Q: What does rev-vdW-DF2 give for atomic I adsorbed on Ru/Si-terminated CsCl-type RuSi(110) precovered with 2.9 Me-amd per nm² (1.7 nm² cell, Me-amd: N,N'-dimethylacetamidinate) (remark: the layer rearranges into a higher form than its reference, and a lower one may exist)?
A: The minimum adsorbate–surface I–Ru distance is 2.87 angstrom.

Q: What does rev-vdW-DF2 give for HI(ads) on clean Ru(0001) (non-dissociative adsorption, θ = 0.99 nm⁻²) (remark: at best metastable, as a reacted form is lower in r2SCAN+rVV10)?
A: The shortest I-Ru bond length between adsorbate and surface is 2.68 angstrom.